Computed values

Within HISS+SOC, As3AlN3P (P3m1) is found to have a density of states within about 0.2 eV of the Fermi level of 0.180 states/eV per atom.
Within LDA, Au2CrPd (P4/mmm) is found to have a density of states within about 0.2 eV of the Fermi level of 0.623 states/eV per atom, a mean Fermi velocity of 3.262 10⁵ m/s, a spin polarisation near the Fermi level of 84.09 % and a largest spin moment on one atom of 3.625 μB.
Mn4RuTa (F-43m) (-1% biaxial strain in the (111) plane) was studied in BEEF-vdW, where its density of states within about 0.2 eV of the Fermi level equals 1.030 states/eV per atom, its energy relative to the unstrained cell equals 3.965 meV/atom and its mean in-plane stress, positive in tension equals -4.977 GPa.
Within r2SCAN, rock-salt HfN (Fm-3m) (+1.2% uniaxial strain along [111]) is found to have a density of states within about 0.2 eV of the Fermi level of 0.297 states/eV per atom, a mean Fermi velocity of 11.02 10⁵ m/s, an energy relative to the unstrained cell of 1.776 meV/atom and a uniaxial stress, positive in tension of 4.064 GPa.
Within WC, AsMo3 (Pm-3n) (remark: doubtful) is found to have a density of states within about 0.2 eV of the Fermi level of 0.673 states/eV per atom.
CaNb2Ru3 (P4/mmm) was studied in PBEsol, where its density of states within about 0.2 eV of the Fermi level equals 0.468 states/eV per atom, its shear modulus (Hill average) equals 73.00 GPa, its Young's modulus (Hill average) equals 187.8 GPa, its elastic constant C11 equals 294.9 GPa, its elastic constant C12 equals 97.80 GPa and its elastic constant C13 equals 87.06 GPa.
AuCu I (+2% uniaxial strain along [110]) was studied in HSEsol (remark: doubtful: it relaxed to a cell whose proportions differ from the given one's by over 8%), where its density of states within about 0.2 eV of the Fermi level equals 0.216 states/eV per atom, its mean Fermi velocity equals 11.72 10⁵ m/s, its energy relative to the unstrained cell equals 2.421 meV/atom and its uniaxial stress, positive in tension equals 2.413 GPa.
In2S (C2/m) was studied in HSEsol, where its density of states within about 0.2 eV of the Fermi level equals 0.176 states/eV per atom.